First-principles data

We ran r²SCAN on Tc₅RuSb (space group P2₁/m) (treated as non-magnetic) and found that its formation energy per atom is 0.11 eV atom⁻¹.